Compound  Symmetry  Case  Functional  DOS near E_F (about ±0.4 eV) [states/eV per atom]
Y2PtZn  P4/mmm  Ga substituting for Zn, 25% Ga  r²SCAN+D3(BJ)-ATM+SOC  0.533